{"formula": "orthorhombic AgInS2", "case": "zinc in an interstitial position", "xc": "a hydrogen-like model (on r²SCAN's band mass)", "remark": "a hydrogen-like estimate", "donor ionization energy [eV]": 0.02, "min(E_T − E_V, E_C − E_T) for the deepest defect level [eV]": 0.10}
{"formula": "Cu2HgSnSe2S2", "sg": "C2, #5", "case": "palladium in an interstitial position", "xc": "r²SCAN, against HSE06's band edges", "donor ionization energy [eV]": 0.26, "min(E_T − E_V, E_C − E_T) for the deepest defect level [eV]": 0.25}
{"formula": "Ca3SiO", "sg": "Pnma, #62", "case": "cobalt in an interstitial position", "xc": "r²SCAN, against HSE06's band edges", "donor ionization energy [eV]": 0.25, "min(E_T − E_V, E_C − E_T) for the deepest defect level [eV]": 0.25}
{"formula": "ScAl3N4", "sg": "Amm2, #38", "case": "substitutional palladium on the scandium site", "xc": "r²SCAN, against HSE06's band edges", "donor ionization energy [eV]": 2.62, "acceptor charge transition level referenced to the VBM [eV]": 2.61, "min(E_T − E_V, E_C − E_T) for the deepest defect level [eV]": 1.52}
{"formula": "orthorhombic Bi2MoO6", "case": "substitutional tin on the molybdenum site", "xc": "r²SCAN, against HSE06's band edges", "donor ionization energy [eV]": 2.49, "acceptor charge transition level referenced to the VBM [eV]": 0.73, "min(E_T − E_V, E_C − E_T) for the deepest defect level [eV]": 0.76}
{"formula": "AgHg2InS4", "sg": "Cm", "case": "V on In's site", "xc": "r²SCAN+rVV10, against HSE06's band edges", "donor ionization energy [eV]": 0.29, "min(E_T − E_V, E_C − E_T) for the deepest defect level [eV]": 0.29, "defect PL peak position [eV]": 0.18, "classical energy barrier to non-radiative capture at the defect [eV]": 0.04}
{"formula": "cubic BaZrO3", "sg": "Pm-3m", "case": "interstitial H", "xc": "r²SCAN, against HSE06's band edges", "donor ionization energy [eV]": 0.79, "acceptor charge transition level referenced to the VBM [eV]": 3.89, "min(E_T − E_V, E_C − E_T) for the deepest defect level [eV]": 0.79, "formation energy of interstitial H⁺ with the Fermi level at the valence band maximum (H2 gas reference) [eV]": -1.44}
{"formula": "ZrO2", "sg": "Pca21, #29", "case": "substitutional manganese on the zirconium site", "xc": "r²SCAN, against HSE06's band edges", "donor ionization energy [eV]": 4.60, "acceptor charge transition level referenced to the VBM [eV]": 2.30}
{"formula": "rock-salt ZnO", "sg": "Fm-3m, #225", "case": "hydrogen in an interstitial position", "xc": "a hydrogen-like model (on r²SCAN's band mass)", "remark": "a hydrogen-like estimate", "donor ionization energy [eV]": 0.01, "min(E_T − E_V, E_C − E_T) for the deepest defect level [eV]": 0.01}
{"formula": "Sn3GeO8", "sg": "Immm", "case": "interstitial Li", "xc": "a hydrogen-like model (on r²SCAN's band mass)", "remark": "a hydrogen-like estimate", "donor ionization energy [eV]": 0.02, "min(E_T − E_V, E_C − E_T) for the deepest defect level [eV]": 0.02}
{"formula": "MgZn3S4", "sg": "P-43m", "case": "Sb on S's site", "xc": "r²SCAN, against HSE06's band edges", "donor ionization energy [eV]": 2.53, "acceptor charge transition level referenced to the VBM [eV]": 1.91, "min(E_T − E_V, E_C − E_T) for the deepest defect level [eV]": 1.66}
{"formula": "Zn5Te4Se", "sg": "P3m1, #156", "case": "substitutional thallium on the zinc site", "xc": "r²SCAN+rVV10, against HSE06's band edges", "donor ionization energy [eV]": 1.02, "acceptor charge transition level referenced to the VBM [eV]": 1.04, "min(E_T − E_V, E_C − E_T) for the deepest defect level [eV]": 0.49}